First-principles data

outward Cl diffusion step at the CoSi2(110) surface terminated by Co and Si, 1.2 Cl atoms/nm², from its most stable site up to 2.15 Å deep to that on the surface | rev-vdW-DF2 (remark: not checked against measurements; metastable, as a structure with a displaced host atom lies over 1 eV lower; a lower route may have been missed; the saddle leads to a state with a displaced host atom; not the effective barrier, as the route passes a lower minimum that would trap the atom) | saddle-point energy relative to the initial site, ZPE not included: 0.01 eV